DFT results

[MACE-MPA-0 (machine-learned potential)] TiFeCo2 (Fm-3m): bulk modulus = 178 GPa
[PBE] SnCa (1 0 0) surface (Cmcm), 9.6 Å thick film: work function = 3.51 eV